* PdPtGe(100) (I4̄m2, no. 119), film thickness 9.9 Å: r²SCAN work function Φ 4.94 eV
* CaNi₂Ga₂, (100) slab, thickness ~8 Å, Sr replacing the outermost Ca atoms: r²SCAN work function Φ 3.58 eV
* Hf3Ti3GeSi2 (P-62m), (10-10) surface, 6.0 Å film: HSE work function Φ 3.98 eV
* La₄ZnAl₂(101̄1) (R3̄m, no. 166), film thickness 4.5 Å: rev-vdW-DF2 work function Φ 2.68 eV